DFT results

With r2SCAN+U, we obtain for CoSnF<sub>8</sub> in C2 (remark: the magnetic order is undecided) a largest atomic moment of 0.72 μB, a magnetisation of 0.09 T and a lead of parallel spins over the best other order of 0.0 meV per magnetic atom.

With r2SCAN, we obtain for NaCaReC<sub>2</sub> in Pnma a largest atomic moment of 0.14 μB, a magnetisation of 0.00 T and a size of the spin polarisation at Fermi level of 95 %.

Calculations on cobalt(II) sulfide in F-43m with r2SCAN yield a largest atomic moment of 2.15 μB, a magnetisation of 0.00 T and a lead of parallel spins over the best other order of -207 meV per magnetic atom.

With r2SCAN+U, we obtain for Au2V2F15 in P-1 a largest atomic moment of 0.54 μB, a magnetisation of 0.00 T and a lead of parallel spins over the best other order of -1.1 meV per magnetic atom.

With r2SCAN+U, we obtain for LiNi<sub>4</sub>O<sub>4</sub>F in I4/mmm a largest atomic moment of 1.66 μB, a magnetisation of 0.00 T and a lead of parallel spins over the best other order of -100 meV per magnetic atom.

Calculations on spinel lithium manganese oxide with PBE yield a largest atomic moment of 2.12 μB, a magnetisation of 0.86 T, a size of the spin polarisation at Fermi level of 100 % and a lead of parallel spins over the best other order of 39 meV per magnetic atom.

Calculations on KNiCrF<sub>6</sub> in Imma with r2SCAN+U yield a largest atomic moment of 2.39 μB, a magnetisation of 0.09 T and a lead of parallel spins over the best other order of -7 meV per magnetic atom.

Calculations on LiFe<sub>2</sub>F<sub>6</sub> in C2 with r2SCAN+U yield a largest atomic moment of 4.07 μB, a magnetisation of 0.72 T and a lead of parallel spins over the best other order of -18 meV per magnetic atom.